When yttrium orthoaluminate (YAlO3) [Pnma, orthorhombic] is calculated with r²SCAN, the mean Bader atomic volume of yttrium is 11.7 Å³, the mean Bader atomic volume of aluminum is 3.1 Å³ and the mean Bader atomic volume of oxygen is 12.0 Å³. When Mn3Co [I4/mmm, tetragonal] is calculated with r²SCAN, the closest Mn–Mn contact distance is 2.53 Å and the minimum Mn–Co interatomic distance is 2.56 Å.